formula & space group & system & functional & remark & result \\
\hline
cubic Ir-Pb compound Ir₇Pb & #225 & - & DFT-PBEsol & doubtful & near-Fermi-level density of states (DOS, window half-width ≈ 0.2 eV) 0.782 states/eV per atom \\
monoclinic B1 Mn1 Si1 & #11 & - & r2SCAN+rVV10 & - & near-Fermi-level density of states (DOS, window half-width ≈ 0.2 eV) 0.176 states/eV per atom \\
tetragonal PbZn₄S₅ (lead zinc sulfide) & #139 & - & DFT-r2SCAN & - & near-Fermi-level density of states (DOS, window half-width ≈ 0.2 eV) 0.086 states/eV per atom \\
Hf4Fe3Pt & P4/mmm & - & DFT-HSE06 & - & near-Fermi-level density of states (DOS, window half-width ≈ 0.2 eV) 0.260 states/eV per atom \\
trigonal Ba1 Ge1 Ir1 O6 & #149 & - & DFT (LDA) & - & near-Fermi-level density of states (DOS, window half-width ≈ 0.2 eV) 0.889 states/eV per atom; highest spin moment of any atom 0.002 μ_B \\
tetragonal Bi1 Ca4 N2 Sb1 Zn2 & #123 & - & DFT-PBEsol & - & near-Fermi-level density of states (DOS, window half-width ≈ 0.2 eV) 0.101 states/eV per atom; G_VRH 49.01 GPa; E_Hill 119.2 GPa; elastic stiffness c11 113.1 GPa; elastic stiffness c12 34.55 GPa; elastic stiffness c13 53.11 GPa \\
cubic MgMoF₆ (magnesium molybdenum fluoride) & #225 & - & DFT-r2SCAN & - & near-Fermi-level density of states (DOS, window half-width ≈ 0.2 eV) 0.866 states/eV per atom; spin polarisation in the vicinity of the Fermi level 100 %; highest spin moment of any atom 1.757 μ_B \\
MgTaRh2 & P4/mmm & - & vdW-DF & - & near-Fermi-level density of states (DOS, window half-width ≈ 0.2 eV) 0.890 states/eV per atom; average vF 3.222 10⁵ m/s \\
hexagonal Pt-Pb-Ga compound Pt₂PbGa₂ & #194 & - & DFT-PBEsol & - & near-Fermi-level density of states (DOS, window half-width ≈ 0.2 eV) 0.353 states/eV per atom \\
cubic Ce-Sn compound CeSn & #221 & - & HSE03 & - & near-Fermi-level density of states (DOS, window half-width ≈ 0.2 eV) 1.257 states/eV per atom; spin polarisation in the vicinity of the Fermi level 26.90 %; highest spin moment of any atom 1.084 μ_B \\
cubic Zr-Ta compound ZrTa₃ & #225 & with the lattice vectors of TiTa₃ & DFT-HSE06 & - & near-Fermi-level density of states (DOS, window half-width ≈ 0.2 eV) 1.117 states/eV per atom; average vF 5.996 10⁵ m/s; G_VRH 61.52 GPa; E_Hill 168.2 GPa; elastic stiffness c11 275.0 GPa; elastic stiffness c12 179.9 GPa \\
monoclinic Ni-Co-Sn compound Ni₃CoSn₃ & #8 & - & DFT-HSE06 & - & near-Fermi-level density of states (DOS, window half-width ≈ 0.2 eV) 0.348 states/eV per atom; spin polarisation in the vicinity of the Fermi level -0.49 %; highest spin moment of any atom 1.959 μ_B \\